DFT results

baddeleyite (ZrO2), Ga_Zr-La_Zr, charge -1, spin 1/2, about C1 symmetry, nucleus: Zr with 7 O at 2.03 to 2.37 Å, 2.14 Å from the atom with the most spin; HSE06 (remark: this charge is never the stable one; the isotropic part is numerically unsure by about 3 MHz; the isotropic part lacks core polarization); ⁹¹Zr isotropic hyperfine coupling constant: 14.3 MHz